Calculated properties

With LDA, we obtain for a sheet of AlGa₃Te₂SeS (remark: doubtful) a conduction band minimum below the vacuum level of 4.39 eV.
Calculations on D022 VAl₃(100) surface in I4/mmm (7.5-Å-thick slab) with r²SCAN (remark: doubtful) yield a work function φ of 4.56 eV.
With PBE+D3, we obtain for LaTe3 in Cmcm (remark: doubtful: it includes the strain energy of another functional's geometry) a ΔEf of -1.07 eV/atom.
With GGA-PBE, we obtain for CdHgS₂(112̄0) surface in R3m (6.2-Å-thick slab) a computed smallest valence-to-conduction band gap at the same k-point of 1.350 eV.
Calculations on B2 MnPd(110) surface in Pm3̄m (4.3-Å-thick slab) with SevenNet-0 (machine-learned potential) (remark: not the ground state) yield a specific surface energy of 1.23 J m⁻².
Calculations on Al substituting for Cd (site 2 of 2) in Cd₂MgZnTe₄ in I4̄ (substituted fraction x = 1/8) with GGA-PBE yield a substitutional energy of 0.86 eV.
Calculations on NbAlN₂(112̄0) surface in P3̄m1 (5.8-Å-thick slab) with LDA yield a DOS within ~0.2 eV of EF of 0.287 states/eV per atom.
With r²SCAN, we obtain for Sn₂GeSi in P4̄m2 a ΔEf of 0.10 eV/atom.
With HSE06@PBE, we obtain for the (001) surface of SnGeO4 in I41/a (5.5 Å film) a computed band gap of 2.79 eV.
Calculations on CdHgZnS₃(010) surface in Cm (4.1-Å-thick slab) with HSE06@PBE yield a computed band gap of 2.86 eV.
Calculations on the (010) surface of HfTiSi4 in Amm2 (5.4 Å film) with PET-OMAD-S (machine-learned potential) yield a specific surface energy of 2.11 J m⁻².
With MACE-MPA-0 (machine-learned potential), we obtain for Y₂AlSi₂(100) surface in Immm (4.1-Å-thick slab) a specific surface energy of 1.26 J m⁻².